Simulation summary

amorphous indium-gallium oxide (3:1 In:Ga), O atom (bonded to 4 In; 3.89 Å from the defect) at an O vacancy holding two H (charge 0; as two H on metals; the missing O was bonded to 2 In and 2 Ga; nearest metals Ga at 1.8 Å, In at 2.3 Å, Ga at 2.5 Å, In at 2.6 Å and Ga at 3.5 Å)
functional: LAK on r2SCAN geometries
remark: such values missed their lab check; a learned potential made the glass
C_Q(¹⁷O): -1.74 MHz